NbSi2-on-NbSi2(10-12) thermal ALD (Si-terminated starting surface, NbF5 pulse then SiH2I2 pulse), doses: 10 Pa for 2 s then 100 Pa for 10 s, with 5 s purges by a mean-field microkinetic model on rev-vdW-DF2 (worse than guessing on published processes) (remark: this model missed its lab check; depends on steps whose barriers are unknown; some by-products' volatility is assumed; saturation is unsure, as dense layers rebuild the surface; by-products leave only because the model's crowding weakens their binding; self-limited growth, off the film's composition) => net Nb deposition per ALD cycle at 200 °C 0.58 atoms/nm², net Si deposition per ALD cycle at 200 °C 0.56 atoms/nm²